Calculated properties

According to transition-state theory with Eckart tunneling on PW6B95-D3(BJ)//ωB97X-D3(BJ), the gas-phase ligand exchange Sc(MeCp)3 + Al(CH3)3 → Sc(MeCp)2(CH3) + Al(MeCp)(CH3)2 (remark: not checked against measurements; overstated, as the saddle lies below the reactants) has a log10 of the bimolecular rate constant in cm³/(molecule·s) at 100 °C (high-pressure limit) of -16.1, a log10 of the bimolecular rate constant in cm³/(molecule·s) at 200 °C (high-pressure limit) of -15.2, a log10 of the bimolecular rate constant in cm³/(molecule·s) at 300 °C (high-pressure limit) of -15.2 and a log10 of the bimolecular rate constant in cm³/(molecule·s) at 400 °C (high-pressure limit) of -15.2.
At the DLPNO-CCSD(T)/CBS//B3LYP-D4 plus ωB97M-V/SMD solvation level, the aqueous cleavage of the Si-O bond of Si(OH)F2-OH by HF2⁻ (3 further explicit waters, etchant at 1 mol/L, associative path) (remark: this method missed its lab check) shows a Gibbs free energy of association of the separated reactants into the reactant complex at 25 °C of 2.9 kJ mol⁻¹, a Gibbs free energy of the first intermediate (adduct) relative to the separated reactants at 25 °C of -3.2 kJ mol⁻¹, a Gibbs free energy of TS2 (2 H transfers) relative to the separated reactants at 25 °C of 26.0 kJ mol⁻¹, a Gibbs free energy of the second intermediate (adduct) relative to the separated reactants at 25 °C of 13.7 kJ mol⁻¹ and a G(INT3, adduct) − G(separated reactants) at 25 °C of 13.6 kJ mol⁻¹.
At the r2SCAN on r2SCAN+rVV10 geometries level, a surface Hf atom (bonded to 5 O, and to F of the adsorbate; 0.9 Å below the adsorbate-free surface's top heavy atom; one of 2 alike) beside reacted XeF2 (split into Xe (on Hf) and 2 × F (on Hf)) on clean monoclinic HfO2(001) surface (coverage 0.95 × 10¹⁴ cm⁻²) (remark: the surface is metastable, as it has a lower form; other products may be lower) shows a ground-state q_Bader(Hf) of 2.64 e, a Hf Bader charge (core-hole state, incl. hole charge) of 2.79 e and a range of initial-state Hf 4f7/2 core-level shifts among like atoms (max − min) of 0.09 eV.
At the DFT-r2SCAN level, interstitial oxygen close to the interface of a HfO2/SiO2 bilayer on (001)-oriented Si0.5Ge0.5 biaxially strained to the Si lattice constant (in amorphous SiO2, 0.8 Å from interface 1, where the upper (001) face of Si0.5Ge0.5 meets SiO2, in charge state 0 bonded to 2 Si, in charge state -2 to 2 Si) (remark: one site in one model; its rebonding leaves an atom further out short of a bond; not converged with the cell's size; the same calculation in HSE06 missed its lab check) shows an E(0/-1) − EV, with EV of Si0.5Ge0.5 of 0.38 eV.
According to r2SCAN+rVV10, the band of the bend of OH bonded to two Zn (mixed with the twist of SiH2 bonded to two O; torsion of OH bonded to Si; the higher in wavenumber of 2 such; one mode per cell) at the reacting site after the step O-SiH3* + H2O → O-SiH2(OH)* + H2 (earlier: SiH3(NiPr2) binds at O-H and loses NiPr2 as HNiPr2) on a-InGaZnO4 surface at a coverage of 6.9 OH/nm² (1.2 nm² surface cell) (remark: one small patch, and a learned potential made the glass; the product may have lower forms) has a portion of the band attributable to the stated motion of 50 %.
At the RPBE on r2SCAN geometries level, vacancy-assisted indium migration in Ru2Al3 (space group I4/mmm, tetragonal) (replacing ruthenium, with a ruthenium-site vacancy as its partner) (remark: not checked against measurements; an upper bound; activation energies built on it missed their lab check) shows a migration barrier within the (001) plane of 3.08 eV, an upper bound on the 3D migration barrier of 5.95 eV and a highest transition-state energy among the impurity hops, referenced to the ground-state impurity–vacancy complex of 2.09 eV.
According to DFT-r2SCAN, N at a vacancy trap on the Ni sublattice of Ni2Al3 (space group P-3m1, trigonal) (N in 4-fold Al coordination) has a QTAIM atomic charge q(N) of -2.41 e and a Bader atomic volume of nitrogen of 17.2 Å3.
According to r2SCAN on PBEsol geometries, random substitution of aluminum by titanium in RhAl (space group Pm-3m, cubic) (Al-site fraction 12%, overall site fraction 6.1/100) has a N(EF) of 0.35 states/(eV atom).
According to HISS, an antimony vacancy defect (VSb) in GaSb-I (spin magnetic moments of 1 and 0 μB in charge states 0 and -1, respectively) (remark: one charge is never the lowest (negative U); the same atoms are lower as another defect; one vibration describes it poorly; from an extrapolated curve; such barriers missed their lab check, and real ones can be far lower) has a ΔEb for e⁻ capture (Marcus), initial charge state 0 of 0.00 eV, a classical barrier for hole capture at charge state -1 (configuration-coordinate diagram) of 0.00 eV and a ΔEb for h⁺ capture (Marcus), initial charge state -1 of 0.00 eV.
At the ωB97X-D3(BJ) level, the metathesis reaction GaF3 + SiCl4 → GaClF2 + SiCl3F in the gas phase shows a ΔrS(298 K, 1 bar) of 20.2 J/(mol K) and a ΔZPVE from reactants to products of 1.2 kJ mol⁻¹.
At the DFT-HSE06 level, an O vacancy with 2 neighbouring La substituted for 2 Hf, in the near-interface region of the monoclinic HfO2(001)/amorphous SiO2 stack (within monoclinic HfO2, 0.2 Å away from interface no. 1) (remark: one site in one model) shows a net spin magnetic moment in charge state -1 of 1 μB and a Hirshfeld spin population of the most spin-polarized atom, Si, charge state -1 of 0.49 μB.
According to DFT-r2SCAN, Ar at the coincidence interface of Cu(111) with β-Si3N4(0001) (one solute atom per 0.50 nm², matched at 9:1 surface cells, rotated by 0°, Si3N4 strained by -0.3% and -0.3%) (remark: this method missed its lab check; an idealized interface, with no sites tried inside the Si3N4; the conductor would break within itself first; the fracture surfaces are metastable; includes a transfer of charge that parted faces wouldn't have) has a Rice-Wang change in work of separation per solute atom, solute on the Si3N4 fracture surface (negative if embrittling) of -3.79 eV and a ΔW_sep/A, solute on the Si3N4 fracture surface of -1.22 J m⁻².